Computed values

CdZn4Si2O10 in C2221 by TASK => calculated excess of the least direct gap over the band gap in TASK 0.03 eV
BeGeN2 in P41212 by TASK => calculated excess of the least direct gap over the band gap in TASK 0.06 eV